Q: What does PBE give for HfZr3CN3 in R3m?
A: The electronic DOS in a window of about ±0.4 eV centered on the Fermi energy is 0.286 states/eV per atom.

Q: What does rigid-ion Morse (force field) give for Sn2SiGeO8 in No. 71?
A: The Hill-averaged shear modulus GH is 129.4 GPa, the modulus of elasticity (Hill average) is 331.8 GPa, the frequency of the highest optical mode at Γ in the computed cell is 939.5 cm⁻¹, the mixing enthalpy with respect to Cmmm SnSiO4 and Cmmm SnGeO4 is 7.380 meV per atom, the Voigt-Reuss-Hill Poisson ratio ν_VRH is 0.282 and the longitudinal sound velocity vl (polycrystalline) is 8.272 km s⁻¹.

Q: What does PBEsol give for the (010) surface of In2Te2S in No. 8 (8.5 Å film)?
A: The electron affinity χ is 4.21 eV.

Q: What does LDA give for WSiC2 in P3m1?
A: The electronic DOS in a window of about ±0.4 eV centered on the Fermi energy is 0.346 states/eV per atom.

Q: What does LDA give for Zn incorporated on the Pt sublattice (Zn_Pt) in L12 NiPt3 in No. 221 (16.7% Zn)?
A: The electronic DOS in a window of about ±0.4 eV centered on the Fermi energy is 1.101 states/eV per atom, the spin polarization ratio near the Fermi energy is -17.26 % and the largest on-site spin moment is 0.530 Bohr magnetons.

Q: What does PBEsol give for TiAu4 in No. 87?
A: The lattice parameter along the a axis is 6.465 Å, the c lattice constant is 3.943 Å, the mass per unit volume is 16.84 g/cm3, the mean nearest-neighbour distance is 2.787 Å and the shortest nearest-neighbor distance is 2.778 Å.
As measured, it has a = 6.485 Å (NiMo4 type).

Task: estimate the PBE result for the (11-20) surface of PbSnSTe in R3m (6.5 Å film).
Answer: valence band maximum below the vacuum level 4.16 eV

Task: estimate the PBE result for the (110) surface of Nb2CN in No. 123 (6.6 Å film).
Answer: electronic DOS in a window of about ±0.2 eV centered on the Fermi energy 0.530 states/eV per atom

Q: What does PBE give for Mg6ZnO7 in No. 166?
A: The lattice parameter along the a axis is 3.014 Å and the c lattice constant is 51.63 Å.

Task: estimate the PBE result for the (100) surface of TiMo in No. 65 (11.1 Å film) (remark: doubtful).
Answer: N(EF) 1.324 states/eV per atom

Task: estimate the LDA result for a neutral missing P atom (v_P) in boron phosphide (BP) in No. 44 (under -1.2% of biaxial strain in the (110) plane, 32-atom cell) (remark: doubtful).
Answer: total magnetic moment per cell 0.329 Bohr magnetons and largest on-site spin moment 0.034 Bohr magnetons

Task: estimate the PBEsol result for Pd incorporated on the Co sublattice (Pd_Co) in Mo3CoB3 in No. 63 (1 in 6).
Answer: ΔE_sub 1.34 eV

Q: What does optB88-vdW give for a (001)-oriented slab of Mg2Ag (about 10 Å thick)?
A: The calculated band gap Eg is 0.00 eV.

Q: What does PBE give for the (11-20) surface of TaNb3Mo2 in No. 164 (9.1 Å film)?
A: The vacuum work function is 4.57 eV.

Q: What does r2SCAN give for Sb incorporated on the Hg sublattice (Sb_Hg) (next to 4 Te) in Cd2Hg2SeTe3 in No. 160 (1 in 8)?
A: The ΔE_sub is 1.45 eV.

Q: What does r2SCAN give for neutral Ge on the Si site (Ge_Si) (site 2 of 2) in GeSi3O8 in No. 71 (48-atom cell, from the pure elements)?
A: The E_form is 3.32 eV.

Task: estimate the LDA result for Cd2Zn2S3Se in No. 25.
Answer: calculated largest eigenvalue gap in the neighborhood of the Fermi level 1.043 eV and calculated gap between the highest occupied and lowest unoccupied levels 1.043 eV

Q: What does PBE give for a neutral O vacancy in CaCuO2 in P4/mmm (32-atom cell)?
A: The maximum host-atom displacement is 0.150 Å.

Task: estimate the MACE-MPA-0 (machine-learned potential) result for Nb substituting for Hf (site 1 of 2) in Hf3TiN4 in Pmmm (1 in 12).
Answer: ΔE_sub 1.46 eV

Task: estimate the r2SCAN result for Ga8Te3Se3S2 in No. 6.
Answer: me* 0.19 m₀

Q: What does PBE give for the (100) surface of Mg4ZnO5 in No. 12 (17.2 Å film) (remark: doubtful: it includes the strain energy of another functional's geometry)?
A: The surface formation energy is 3.25 J/m2.

Q: What does PBE+D4 give for Al6As3Sb2P in No. 8?
A: The bulk modulus K is 68 GPa.

Task: estimate the PBE result for the (001) surface of Ga2Ge2O7 in C2/c (13.9 Å film).
Answer: calculated minimum direct band gap 2.712 eV

Task: estimate the PBE result for the (10-10) surface of silicon carbide (SiC) in No. 194 (4.9 Å film) (remark: doubtful: it includes the strain energy of another functional's geometry).
Answer: surface formation energy 2.58 J/m2
Experimentally, SiC (phase not stated) has a mean surface energy of 2.8 J/m² (ceramic).

Task: estimate the PBEsol result for the (11-20) surface of KYS2 in No. 166 (6.1 Å film).
Answer: electron affinity χ 2.53 eV

Q: What does PBE give for Li6MnCl8 in Fm-3m?
A: The bulk modulus K is 27 GPa.

Q: What does r2SCAN give for TaSnSe4 in P2/m?
A: The electronic DOS in a window of about ±0.2 eV centered on the Fermi energy is 0.395 states/eV per atom.

Q: What does WC give for the (11-20) surface of Si2CGe in No. 156 (6.8 Å film)?
A: The surface formation energy is 0.52 J/m2.

Task: estimate the PBE result for a neutral missing As atom (v_As) in Al5P4As in No. 82 (40-atom cell).
Answer: average outward displacement of the defect's nearest neighbors -0.234 Å and maximum host-atom displacement 0.251 Å

Q: What does PET-OMat-S (machine-learned potential) give for a neutral Te vacancy (next to 3 Sb) in ScGe2SbTe5 in P3m1 (36-atom cell, from the pure elements) (remark: doubtful: it includes the strain energy of another functional's geometry)?
A: The E_form is 1.32 eV.

Q: What does r²SCAN+D3(BJ) give for WMoSe4 in No. 12?
A: The average layer spacing d_avg is 6.517 Å.

Task: estimate the HSE06@PBE result for the (110) surface of Rb2ClI in No. 123 (14.6 Å film).
Answer: calculated minimum direct band gap 4.501 eV